DFT results

NaTl3Np2S6 (space group C2/m); HSE06; computed band gap 1.5 eV
Mg2VO4 (space group I41/amd); r²SCAN+U; T$_{C}$ 3.0 K; mean-field transition temperature T$_{MF}$ 4.0 K; paramagnetic Curie–Weiss temperature 4.0 K; energy width of the spin-wave spectrum 4.5 meV; spin stiffness D 6.8 meV Å²; exchange stiffness constant 0.04 pJ/m
Rb$_{10}$Se$_{4}$S (space group I4/m, #87); r²SCAN with spin–orbit coupling; hole-band spin splitting 0.00 meV; valence-band linear Rashba/Dresselhaus spin-splitting coefficient 0.00 eV Å; conduction-band spin splitting 0.00 meV; conduction-band spin-splitting constant α 0.00 eV Å
RbNbS6 (space group Cc); r²SCAN+rVV10; average net Bader charge per Rb atom 0.84 e; average net Bader charge per Nb atom 1.90 e; average net Bader charge per S atom -0.46 e